Calculated properties

When an Ir dopant on a Ga site in beta-gallium sesquioxide [#12] (octahedral Ga site, neutral charge state, directionally averaged) is calculated with r2SCAN + T-matrix and Boltzmann transport (remark: this method missed its lab check), the defect concentration at which κ_latt(300 K) is 10% below its defect-free value is 9.3e+19 cm^-3. When a Nb dopant on a Zn site in rhombohedral IGZO (ZnInGaO₄) [#160] (ordered cell, q = +3, no phonon-electron scattering, isotropic average) is calculated with PBEsol (partly with r2SCAN force constants) + T-matrix and Boltzmann transport (remark: the same calculation in r2SCAN missed its lab check on dopants that give free carriers; the defect's scattering is probably a little low; the real, disordered material conducts heat much less well), the defect concentration at which κ_latt(300 K) is 50% below its defect-free value is 5.4e+20 cm^-3. We ran PBEsol (partly with r2SCAN force constants) + T-matrix and Boltzmann transport on Se on O's site in bixbyite In2O3 [Ia-3] (charge +4, Se relaxed off the site, like an interstitial beside a vacancy, no free-carrier scattering) (remark: the same calculation in r2SCAN missed its lab check on dopants that give free carriers; the defect's scattering is probably a little low) and found that its defect concentration at which κ_latt(300 K) is 10% below its defect-free value is 7.6e+18 cm^-3 and its defect concentration at which κ_latt(300 K) is 50% below its defect-free value is 1.4e+20 cm^-3.